Calculated properties

Calculations on fcc Rh asymmetric Σ75 grain boundary (3 -4 0)/(2 -11 10) (52.2°) with interstitial O (site ranked 1 of 164 from the most stable by a learned potential, 0.92 solute atoms per nm²) with RPBE (remark: not checked against measurements) yield an E_seg relative to the most stable site in bulk Rh (negative if bound) of -1.72 eV.